Computed values

LaYIrGe2 (C2/m) by r2SCAN => elastic stiffness C11 128 GPa, elastic stiffness C12 64.1 GPa, elastic stiffness C13 56.2 GPa, elastic stiffness C22 155 GPa, elastic stiffness C23 80.5 GPa, elastic stiffness C33 139 GPa
RhPtAu2Bi6 (P21/c) by r2SCAN+rVV10 => Fermi-level DOS projected onto Rh 4d orbitals (per eV per Rh atom) 0.60, Fermi-level DOS projected onto Pt 5d orbitals (per eV per Pt atom) 0.26, Fermi-level DOS projected onto Au 5d orbitals (per eV per Au atom) 0.12, Fermi-level DOS projected onto Bi 6s orbitals (per eV per Bi atom) 0.051, Fermi-level DOS projected onto Bi 6p orbitals (per eV per Bi atom) 0.49
TlAg$_4$F$_7$ (P$\bar{1}$) by r2SCAN => closest Tl–F contact distance 2.15 Å, closest Ag–F contact distance 2.23 Å
KNpS3 (Pm-3m) by r2SCAN+rVV10 => net magnetic moment μ 0.40 μ_B/atom
GaTeI (Pmn21) by r2SCAN+rVV10 => energy above the ground-state hull 0.0 meV/atom, cohesion energy 2.82 eV atom⁻¹, mass density 5.15 g/cm3, spin-orbit-corrected formation energy per atom -0.484 eV atom⁻¹ [measured: GaTeI (phase not stated): density 4.75 g/cm³]
NaPb2GaBr6 (R3) by r2SCAN+rVV10 => in-plane (ab) electron effective mass 1.1 mₑ, electron effective mass along the c axis 1.0 mₑ
C$_{22}$H$_{14}$F$_2$ (P$\bar{1}$) by r2SCAN+rVV10 => energy offset between the first and second valence bands 0.00 eV
La$_3$IrGa$_3$ (C2/m) by r2SCAN => closest Ir–Ga contact distance 2.57 Å, nearest-neighbour Ga–Ga distance 2.60 Å, closest La–Ir contact distance 3.06 Å, closest La–Ga contact distance 3.16 Å
Hf$_4$Ti$_3$ (P6$_3$/m) by r2SCAN => absorption cross section per particle volume (C$_{abs}$/V) for a small sphere immersed in water, 400 to 700 nm 12 μm²/μm³, absorption cross section per particle volume (C$_{abs}$/V) for a small sphere immersed in water, 700 to 1350 nm 4.0 μm²/μm³
Sc$_3$Rh (Pnma) by r2SCAN => Fermi-level DOS projected onto Sc 3d orbitals (per eV per Sc atom) 0.82, Fermi-level DOS projected onto Rh 4d orbitals (per eV per Rh atom) 0.20
NiRuGaAl (F$\bar{4}$3m) by r2SCAN => Fermi-level DOS projected onto Ni 3d orbitals (per eV per Ni atom) 0.55, Fermi-level DOS projected onto Ru 4d orbitals (per eV per Ru atom) 0.70, Fermi-level DOS projected onto Ga 4s orbitals (per eV per Ga atom) 0.013, Fermi-level DOS projected onto Ga 4p orbitals (per eV per Ga atom) 0.16, Fermi-level DOS projected onto Al 3p orbitals (per eV per Al atom) 0.14
Mn$_{24}$Ru$_5$ (C2) by r2SCAN => nearest-neighbour Mn–Mn distance 2.29 Å, closest Mn–Ru contact distance 2.60 Å
Sb8Se9S3 (P-1) by r2SCAN+rVV10 => shear modulus of elasticity 13.9 GPa, Young's modulus E 35.4 GPa, Poisson coefficient 0.28, mass density 5.44 g/cm3, bulk modulus under hydrostatic loading 23.7 GPa, universal anisotropic index 2.0
Sc4Pt5Ag (P4/mmm) by r2SCAN => mean Bader basin volume V$_{Bader}$ of Sc 9.9 Å3, mean Bader basin volume V$_{Bader}$ of Pt 23.5 Å3, mean Bader basin volume V$_{Bader}$ of Ag 15.6 Å3
Ti$_2$Mn$_2$Sn (Cmmm) by r2SCAN => avg. Im ε$_{inter}$ for λ from 800 to 2500 nm 37
TaCoAl$_5$ (P4/mmm) by r2SCAN => reflectance trough wavelength 420 nm, reflectivity at the dip 43 %